Calculated properties

| Formula | Case | Method | Remark | Energy barrier measured from the isolated adsorbed reactants [eV] |
|---|---|---|---|---|
| reaction Ir(MeCp)(cod)* + H* → Ir(cod)* + MeCpH* on Ir(211) | MeCpH: 1-methylcyclopentadiene, cod: 1,5-cyclooctadiene | rev-vdW-DF2 | this method missed its lab check; a much lower path may exist | 1.48 |
| AlF_ads + H_ads → Al_ads + HF_ads on the (110) surface of molybdenum | - | rev-vdW-DF2 | this method missed its lab check | 2.41 |